First-principles data

[DFT-r2SCAN] Ba-Ir-In compound Ba3IrIn3 [C2/m, monoclinic]: DOS(EF) (with SOC) = 0.63 per eV per atom
[DFT-r2SCAN] Li3Al(BO3)2 [P-1]: average partial charge on lithium by Bader partitioning = 0.90 e, average partial charge on aluminum by Bader partitioning = 2.57 e, average partial charge on boron by Bader partitioning = 2.42 e, average partial charge on oxygen by Bader partitioning = -1.68 e
[DFT-r2SCAN] praseodymium niobium oxide (PrNb3O9) [P2_1/c, monoclinic]: B/G = 1.74, speed of longitudinal sound waves = 6.46 km s⁻¹, S-wave velocity VS = 3.69 km s⁻¹, Debye-averaged speed of sound = 4.10 km s⁻¹, Debye temperature (ΘD) = 519 K, lower limit of lattice thermal conductivity = 1.4 W/m·K
[DFT-r2SCAN] PtCu5Zn6 [Immm]: reflection dip wavelength λ_dip = 470 nm, reflectance R(λ_dip) = 44 %